First-principles data

Task: estimate the r2SCAN result for PtTi2HfN (space group P4/mmm).
Answer: reflectance (450 nm) 47 %, reflectance (550 nm) 48 %, reflectance (633 nm) 50 % and reflectance (650 nm) 51 %

Task: estimate the r2SCAN result for CaAgZnSn2 (space group I-4m2).
Answer: mean interband ε2 from 800 to 2500 nm 17

Q: What does r²SCAN shifted to the HSE06 gap give for Cr3Ag8O12I2 (space group P63/m)?
A: The theoretical onset above band gap is 0.12 eV, the onset of direct absorption at 10 per μm is 2.82 eV, the direct absorption at 589 nm is 0.00 per μm and the efficiency of an ideal solar cell 0.5 μm thick by direct absorption is 10.5 %.

Task: estimate the r2SCAN result for Ag2SnGeS4 (space group Ama2).
Answer: mean Bader charge (Ag) 0.41 e, mean Bader charge (Sn) 1.12 e, mean Bader charge (Ge) 1.41 e and mean Bader charge (S) -0.84 e

Q: What does r2SCAN give for MgCa2 (space group P4/mmm)?
A: The reflectance (450 nm) is 54 %, the reflectance (550 nm) is 54 %, the reflectance (633 nm) is 71 % and the reflectance (650 nm) is 73 %.

Q: What does r2SCAN give for Pt3Fe2Mo (space group P4/mmm)?
A: The log moment slope with log volume is 0.42 and the hydrostatic bulk modulus is 236 GPa.

Q: What does r²SCAN+U give for Ti2ScBa3O8 (space group P-3m1)?
A: The electrons per atom (filled shells, Ba 5p) is 5.9, the band centre from the Fermi level (filled shells, Ba 5p) is -15.03 eV, the electrons per atom (filled shells, Sc 3d) is 1.3, the band centre from the Fermi level (filled shells, Sc 3d) is -5.81 eV, the electrons per atom (filled shells, Ti 3d) is 2.2 and the band centre from the Fermi level (filled shells, Ti 3d) is -6.13 eV.

Task: estimate the r2SCAN result for Sc2Rh3In (space group P-3m1).
Answer: mean Bader basin volume (Sc) 9.9 Å³, mean Bader basin volume (Rh) 20.8 Å³ and mean Bader basin volume (In) 16.1 Å³

Q: What does r2SCAN give for SrPtSn2Ge (space group I4mm)?
A: The mean interband ε2 from 800 to 2500 nm is 36.

Q: What does r2SCAN give for Ni15ZrSi4 (space group P4/mmm)?
A: The mean Bader charge (Zr) is 1.54 e, the mean Bader charge (Ni) is -0.22 e and the mean Bader charge (Si) is 0.43 e.

Task: estimate the r2SCAN result for Mg2Li2NaSbO6 (space group C2/m).
Answer: energy of formation -2.3 eV per atom

Task: estimate the r2SCAN result for Rh4TiLa2Si3 (space group P-4m2).
Answer: energy of formation -1.1 eV per atom